With r²SCAN+rVV10, we obtain for a-Ag₀.₀₇Ge₀.₁₈Te₀.₇₅ (remark: a learned potential made the glass) a mass density (ρ) of 5.890 g/cc, a modulus of elasticity of 23.5 GPa, a mean coordination number (MCN) of 2.94, an average bond length d_avg of 2.799 Å and a formation energy per atom of 0.0731 eV atom⁻¹.
Calculations on a-Ta₀.₆₆Hf₀.₁₈Sr₀.₁₁Sc₀.₀₅O₂.₁₉₅ with r²SCAN+rVV10 (remark: a learned potential made the glass) yield a mass density (ρ) of 7.452 g/cc, a modulus of elasticity of 87.1 GPa, a mean cationic coordination number ⟨CN⟩ of 5.93, an average bond length d_avg of 2.074 Å and a formation energy per atom of -3.22 eV atom⁻¹.
Calculations on a-Si₀.₇₁Zr₀.₂₃P₀.₀₆O₂.₀₃ with r²SCAN+rVV10 (remark: a learned potential made the glass) yield a mass density (ρ) of 2.828 g/cc, a modulus of elasticity of 64.1 GPa, a mean cationic coordination number ⟨CN⟩ of 4.33, an average bond length d_avg of 1.736 Å and a formation energy per atom of -3.06 eV atom⁻¹.
Calculations on a-Hf₀.₃₈Si₀.₂₈Zr₀.₂₆Ta₀.₀₈O₂.₀₄ with r²SCAN+rVV10 (remark: a learned potential made the glass) yield a mass density (ρ) of 6.106 g/cc, a modulus of elasticity of 105 GPa, a mean cationic coordination number ⟨CN⟩ of 5.56, an average bond length d_avg of 1.996 Å and a formation energy per atom of -3.40 eV atom⁻¹.
With r²SCAN+rVV10, we obtain for amorphous Sb20In6Te74 (remark: a learned potential made the glass) a mass density (ρ) of 5.857 g/cc, a modulus of elasticity of 22.4 GPa, a mean coordination number (MCN) of 2.67, an average bond length d_avg of 2.890 Å and a formation energy per atom of -0.00942 eV atom⁻¹.
Calculations on amorphous Zn47Sn33Zr20 oxide with r²SCAN+rVV10 (remark: a learned potential made the glass) yield a mass density (ρ) of 5.925 g/cc, a modulus of elasticity of 109 GPa, a mean cationic coordination number ⟨CN⟩ of 5.28, an average bond length d_avg of 2.059 Å and a formation energy per atom of -2.12 eV atom⁻¹.
Calculations on In24.6Zn15.8Mg3.5O56.1 glass with r²SCAN+rVV10 (remark: a learned potential made the glass) yield a mass density (ρ) of 6.231 g/cc, a modulus of elasticity of 106 GPa, a mean cationic coordination number ⟨CN⟩ of 4.96, an average bond length d_avg of 2.092 Å and a formation energy per atom of -1.77 eV atom⁻¹.
With r²SCAN+rVV10, we obtain for a-SiCaOxNy (Si:Ca = 68:32, O:N = 77:23) (remark: a learned potential made the glass) a mass density (ρ) of 2.741 g/cc, a modulus of elasticity of 84.1 GPa, a mean cationic coordination number ⟨CN⟩ of 4.65, an average bond length d_avg of 1.979 Å and a formation energy per atom of -2.66 eV atom⁻¹.